| Crystal | Space group | Case | Theory | Result |
|---|---|---|---|---|
| (100)-oriented monoclinic MgZn$_5$O$_6$ surface | C2/m | 12.8 Å thick layer | DFT-LDA | ionization potential (IP) 5.48 eV |
| (101)-oriented tetragonal Ga$_6$Sn surface | P4/nbm | 7.1 Å thick layer | HSE06 hybrid DFT | work function Φ 4.01 eV |